[r2SCAN+rVV10] CsFe2S3 (space group Cmcm), at 600 K: cubic force at classical thermal amplitudes (% of harmonic) = 29, 100 × τ_4ph⁻¹/τ_total⁻¹ for heat-carrying modes = 21, percentage of lattice thermal conductivity from wave-like tunnelling = 11
[DFT (r2SCAN)] tetragonal Zr₂Pt₂InSb (space group I-42d), at 300 K: cubic force at classical thermal amplitudes (% of harmonic) = 14, 100 × τ_4ph⁻¹/τ_total⁻¹ for heat-carrying modes = 5, percentage of lattice thermal conductivity from wave-like tunnelling = 3
[r2SCAN+rVV10] monoclinic PdSe₂O₅ (space group C2/c), at 300 K: cubic force at classical thermal amplitudes (% of harmonic) = 15, 100 × τ_4ph⁻¹/τ_total⁻¹ for heat-carrying modes = 7, percentage of lattice thermal conductivity from wave-like tunnelling = 5
[DFT (r2SCAN)] rhombohedral tricalcium silicate, at 600 K: cubic force at classical thermal amplitudes (% of harmonic) = 22, 100 × τ_4ph⁻¹/τ_total⁻¹ for heat-carrying modes = 20, percentage of lattice thermal conductivity from wave-like tunnelling = 47
[DFT (r2SCAN)] marcasite ruthenium diphosphide, at 600 K: cubic force at classical thermal amplitudes (% of harmonic) = 16, 100 × τ_4ph⁻¹/τ_total⁻¹ for heat-carrying modes = 4, percentage of lattice thermal conductivity from wave-like tunnelling = 1
[DFT (r2SCAN)] CaMg2WN4 (space group Pmn21), at 300 K: cubic force at classical thermal amplitudes (% of harmonic) = 15, 100 × τ_4ph⁻¹/τ_total⁻¹ for heat-carrying modes = 3, percentage of lattice thermal conductivity from wave-like tunnelling = 1
[DFT (r2SCAN)] orthorhombic molybdenum trioxide (space group Pna2₁), at 300 K: cubic force at classical thermal amplitudes (% of harmonic) = 13, 100 × τ_4ph⁻¹/τ_total⁻¹ for heat-carrying modes = 12, percentage of lattice thermal conductivity from wave-like tunnelling = 11
[r2SCAN+rVV10] gamma′-gallium selenide, at 600 K: cubic force at classical thermal amplitudes (% of harmonic) = 24, 100 × τ_4ph⁻¹/τ_total⁻¹ for heat-carrying modes = 17, percentage of lattice thermal conductivity from wave-like tunnelling = 1
[r2SCAN+rVV10] CdS (space group R3m), at 300 K: cubic force at classical thermal amplitudes (% of harmonic) = 24, 100 × τ_4ph⁻¹/τ_total⁻¹ for heat-carrying modes = 37, percentage of lattice thermal conductivity from wave-like tunnelling = 1
[DFT (r2SCAN)] wurtzstannite copper zinc silicon selenide, at 300 K: cubic force at classical thermal amplitudes (% of harmonic) = 21, 100 × τ_4ph⁻¹/τ_total⁻¹ for heat-carrying modes = 13, percentage of lattice thermal conductivity from wave-like tunnelling = 3
[DFT (r2SCAN)] rhombohedral Mg₃IrO₆ (space group R-3), at 600 K: cubic force at classical thermal amplitudes (% of harmonic) = 22, 100 × τ_4ph⁻¹/τ_total⁻¹ for heat-carrying modes = 9, percentage of lattice thermal conductivity from wave-like tunnelling = 28
[DFT (r2SCAN)] orthorhombic K₂CdSn (space group Cmcm), at 300 K: cubic force at classical thermal amplitudes (% of harmonic) = 26, 100 × τ_4ph⁻¹/τ_total⁻¹ for heat-carrying modes = 11, percentage of lattice thermal conductivity from wave-like tunnelling = 10
[r2SCAN+rVV10] monoclinic Ba₅SrTe₆ (space group C2/m), at 600 K: cubic force at classical thermal amplitudes (% of harmonic) = 29, 100 × τ_4ph⁻¹/τ_total⁻¹ for heat-carrying modes = 22
[DFT (r2SCAN)] orthorhombic perovskite calcium zirconate, at 300 K: cubic force at classical thermal amplitudes (% of harmonic) = 15, 100 × τ_4ph⁻¹/τ_total⁻¹ for heat-carrying modes = 15, percentage of lattice thermal conductivity from wave-like tunnelling = 16
[DFT (r2SCAN)] cubic Y₂ZnS₄ (space group Fd-3m), at 300 K: cubic force at classical thermal amplitudes (% of harmonic) = 20, 100 × τ_4ph⁻¹/τ_total⁻¹ for heat-carrying modes = 8, percentage of lattice thermal conductivity from wave-like tunnelling = 3
[DFT (r2SCAN)] cubic V₃Rh (space group Pm-3n), at 600 K: cubic force at classical thermal amplitudes (% of harmonic) = 14, 100 × τ_4ph⁻¹/τ_total⁻¹ for heat-carrying modes = 15, percentage of lattice thermal conductivity from wave-like tunnelling = 1
[DFT (r2SCAN)] monoclinic BaVO₂(AsO₄) (space group P2₁/c), at 300 K: cubic force at classical thermal amplitudes (% of harmonic) = 15, 100 × τ_4ph⁻¹/τ_total⁻¹ for heat-carrying modes = 14, percentage of lattice thermal conductivity from wave-like tunnelling = 20
[DFT (r2SCAN)] monoclinic Sr₂SnO₂Se₂ (space group C2/m), at 300 K: cubic force at classical thermal amplitudes (% of harmonic) = 18, 100 × τ_4ph⁻¹/τ_total⁻¹ for heat-carrying modes = 11, percentage of lattice thermal conductivity from wave-like tunnelling = 4
[r2SCAN+U] triclinic SrFe₂(P₂O₇)₂ (space group P-1), at 600 K: cubic force at classical thermal amplitudes (% of harmonic) = 19, 100 × τ_4ph⁻¹/τ_total⁻¹ for heat-carrying modes = 23, percentage of lattice thermal conductivity from wave-like tunnelling = 39
[DFT (r2SCAN)] monoclinic Li₄Sr₃Si₂N₆ (space group C2/m), at 600 K: cubic force at classical thermal amplitudes (% of harmonic) = 22, 100 × τ_4ph⁻¹/τ_total⁻¹ for heat-carrying modes = 16, percentage of lattice thermal conductivity from wave-like tunnelling = 33
[DFT (r2SCAN)] tetragonal Zr₂Pt₂AlBi (space group I-42d), at 300 K: cubic force at classical thermal amplitudes (% of harmonic) = 13, 100 × τ_4ph⁻¹/τ_total⁻¹ for heat-carrying modes = 3, percentage of lattice thermal conductivity from wave-like tunnelling = 1
[DFT (r2SCAN)] CoP2 (space group P21/c), at 300 K: cubic force at classical thermal amplitudes (% of harmonic) = 12, 100 × τ_4ph⁻¹/τ_total⁻¹ for heat-carrying modes = 4, percentage of lattice thermal conductivity from wave-like tunnelling = 0.00
[r2SCAN+rVV10] monoclinic Ta₃SBr₇ (space group Cm), at 300 K: cubic force at classical thermal amplitudes (% of harmonic) = 15, 100 × τ_4ph⁻¹/τ_total⁻¹ for heat-carrying modes = 4, percentage of lattice thermal conductivity from wave-like tunnelling = 1
[DFT (r2SCAN)] cubic PtIn₆Ga₂O₈ (space group Fm-3m), at 300 K: cubic force at classical thermal amplitudes (% of harmonic) = 16, 100 × τ_4ph⁻¹/τ_total⁻¹ for heat-carrying modes = 6, percentage of lattice thermal conductivity from wave-like tunnelling = 4
[DFT (r2SCAN)] orthorhombic La₂HfO₅ (space group Pnma), at 300 K: cubic force at classical thermal amplitudes (% of harmonic) = 15, 100 × τ_4ph⁻¹/τ_total⁻¹ for heat-carrying modes = 18, percentage of lattice thermal conductivity from wave-like tunnelling = 29
[DFT (r2SCAN)] triclinic Li₆CuB₄O₁₀ (space group P-1), at 600 K: cubic force at classical thermal amplitudes (% of harmonic) = 21, 100 × τ_4ph⁻¹/τ_total⁻¹ for heat-carrying modes = 35, percentage of lattice thermal conductivity from wave-like tunnelling = 40
[DFT (r2SCAN)] monoclinic MgBe₂S₃ (space group Cc), at 600 K: cubic force at classical thermal amplitudes (% of harmonic) = 24, 100 × τ_4ph⁻¹/τ_total⁻¹ for heat-carrying modes = 9, percentage of lattice thermal conductivity from wave-like tunnelling = 5
[r2SCAN+rVV10] orthorhombic indium oxychloride (space group Pmmn), at 300 K: cubic force at classical thermal amplitudes (% of harmonic) = 17, 100 × τ_4ph⁻¹/τ_total⁻¹ for heat-carrying modes = 20, percentage of lattice thermal conductivity from wave-like tunnelling = 1
[r2SCAN+U] orthorhombic KBaFeO₃ (space group Cmce), at 300 K: cubic force at classical thermal amplitudes (% of harmonic) = 21, 100 × τ_4ph⁻¹/τ_total⁻¹ for heat-carrying modes = 26, percentage of lattice thermal conductivity from wave-like tunnelling = 36
[r2SCAN+U] monoclinic Ca₃Mn₂Si₄O₁₄ (space group C2/c), at 300 K: cubic force at classical thermal amplitudes (% of harmonic) = 14, 100 × τ_4ph⁻¹/τ_total⁻¹ for heat-carrying modes = 18, percentage of lattice thermal conductivity from wave-like tunnelling = 37
[DFT (r2SCAN)] monoclinic Tb₄N₂Se₃ (space group C2/m), at 600 K: cubic force at classical thermal amplitudes (% of harmonic) = 21, 100 × τ_4ph⁻¹/τ_total⁻¹ for heat-carrying modes = 18, percentage of lattice thermal conductivity from wave-like tunnelling = 6
[DFT (r2SCAN)] rhombohedral Ca₂Hf₇O₁₆ (space group R-3), at 300 K: cubic force at classical thermal amplitudes (% of harmonic) = 13, 100 × τ_4ph⁻¹/τ_total⁻¹ for heat-carrying modes = 5, percentage of lattice thermal conductivity from wave-like tunnelling = 14